First-principles data

* Fe3B (Pnma), (010) face, 6.5 Å slab: HSE06 hybrid DFT (remark: doubtful) WF 3.65 eV